Computed values

1. MgAl2 (space group Fddd), Ge substituting for Al (next to 8 Al and 4 Mg), 1 in 16: DFT-PBEsol substitution energy -0.02 eV